Task: estimate the B3PW91 result for CrGaNbVO8 (Cm) (remark: doubtful: it includes the strain energy of another functional's geometry).
Answer: ΔE_mix vs. C2/m CrGaV2O8 and C2/m CrGaNb2O8 9.445 meV per atom